DFT results

formula & case & functional & remark & result \\
\hline
orthorhombic (Pca2_1) Hf0.5Zr0.5O2(001) ferroelectric capacitor with Ti-terminated TiN(111) electrodes at zero bias & 8 cation planes thick, ordered alloy, rock-salt TiN strained to fit the film, abrupt single-domain model, polarization counted from cubic fluorite, with 1/2 N added for each outermost cation at its top interface & TASK on r2SCAN+rVV10 geometries & not checked against measurements; a band edge is near the Fermi level in r2SCAN+rVV10, so carriers may spill into the film; such voltages were far off in lab checks, mostly with the wrong sign & built-in voltage Vbi (top minus bottom electron barrier, D = 0) 0.01 V \\
non-crystalline Al2O3 with 7.2 surface OH groups per square nanometer & full inhibitor layer of 1-octanethiol (bound by OctSH + OH* → C8H17S* + H2O), 1.11 nm² surface unit cell, packing density 4.5 molecules/nm² & r2SCAN+rVV10 & this method missed its lab check on layers' densities and losses; one patch of a glass that a learned potential made; the full layer is unfavourable at 200 °C and 100 Pa; the slab has a lower form & average reaction energy per molecule -0.05 eV; reaction energy for refilling the vacancy left by the most weakly bound molecule 0.32 eV \\